## cobalt trichloride [R$\bar{3}$], atomically thin sheet, 1L nanosheet
PBEsol+DMFT results
largest lasting moment of a d shell in the paramagnet: 0.814 μB
largest instantaneous moment of a d shell: 1.364 μB